Computed values

When MgRhPdSn (space group F4̄3m) is calculated with r²SCAN, the density of states at the Fermi level with spin-orbit coupling is 0.55 per eV per atom.
When Pd₃CuAl (space group Cmcm) is calculated with r²SCAN, the principal EFG component V_zz at the Cu site is -1.01 ×10²¹ V/m², the asymmetry parameter η of the Cu EFG tensor is 0.08, the Cu quadrupolar coupling constant C_Q (absolute value) is 5.35 MHz, the highest ν_NQR(Cu) is 2.68 MHz, the principal EFG component V_zz at the Al site is -0.26 ×10²¹ V/m² and the asymmetry parameter η of the Al EFG tensor is 0.17.
We ran r2SCAN+rVV10 on Pb(SeH)I (space group P63mc) and found that its electron effective mass m_n* (density of states) is 0.78 m_0, its effective DOS N_c (T = 300 K) is 1.7e+19 cm⁻³, its energy separation to the next conduction band is 0.00 eV, its m_h* is 1.1 m_0, its m*_DOS,h is 2.9 m_0 and its valence band effective density of states N_v at 300 K is 1.2e+20 cm⁻³.
We ran r2SCAN+U on Tl₃NpF₇ (space group Cm) and found that its energy above the ground-state hull is 3 meV atom⁻¹ and its volumetric mass density is 7.29 g/cm3.
We ran r²SCAN on Li₃SmDy₂Se₆ (space group C2/m) and found that its m_h* (⊥ ab plane) is 0.35 m_0, its effective mass of holes in the b direction is 1.9 m_0 and its hole mass along the a-axis is 1.9 m_0.
When CuZnSb (space group F4̄3m) is calculated with r²SCAN, the interband ε_2 at 0.5 eV is 8.1, the interband ε_2 at 0.75 eV is 1.5, the interband ε_2 at 1 eV is 10, the interband ε_2 at 1.25 eV is 4.4, the interband ε_2 at 1.5 eV is 11 and the interband ε_2 at 2 eV is 21.
When C20H10F6 (space group C2/c) is calculated with r2SCAN+rVV10, the electron effective mass m_n* (density of states) is 9.4 m_0, the effective DOS N_c (T = 300 K) is 7.3e+20 cm⁻³, the energy separation to the next conduction band is 0.00 eV, the m_h* is 6.5 m_0, the m*_DOS,h is 6.1 m_0 and the valence band effective density of states N_v at 300 K is 3.7e+20 cm⁻³.
When Ca₂AlGe₂ (space group P4/mbm) is calculated with r²SCAN, the 3p orbital population per Al atom (occupied states) is 2.5, the occupied Al 3p band center relative to the Fermi level is -2.83 eV, the 4s orbital population per Ge atom (occupied states) is 1.5, the occupied Ge 4s band center relative to the Fermi level is -8.51 eV, the 4p orbital population per Ge atom (occupied states) is 3.4 and the occupied Ge 4p band center relative to the Fermi level is -2.53 eV.
We ran r2SCAN+SOC on Cu2TiSe3 (space group C2/m) and found that its valence-band spin-splitting energy is 0.00 meV, its spin-splitting coefficient α_VB is 0.00 eV Å, its energy separation of the spin-split conduction bands is 0.00 meV and its conduction-band spin-splitting coefficient α is 0.00 eV Å.
When KCuPO₄ (space group Cmce) is calculated with r²SCAN, the splitting between the top valence band and the next same-spin band is 0.00 eV.
When Ti2RuPdSb2 (space group I-42d) is calculated with r2SCAN shifted to the HSE06 gap, the calculated energy difference ΔE (absorption onset minus band gap) is 0.38 eV, the energy at which direct absorption first reaches 10 per micrometre is 1.81 eV, the direct absorption coefficient at 589 nm is 47 per μm and the theoretical maximum power conversion efficiency of a 0.5 μm thick solar cell from direct absorption is 23.0 %.
When Ba2In3Al5 (space group P-4m2) is calculated with r²SCAN, the 3p orbital population per Al atom (occupied states) is 2.3 and the occupied Al 3p band center relative to the Fermi level is -3.00 eV.